crystal & symmetry & case & functional & remark & reorganization energy in charge state -1, from the optimized geometry of charge state -2 [eV] \\
\hline
quartz (O$_2$Si) & P3$_2$21, #154 & Fe interstitial, net magnetization 3 μB (q = -1), 2 μB (q = -2), metastable geometry for q = -2 & DFT-HSE06 & such values missed their lab check & 1.30 \\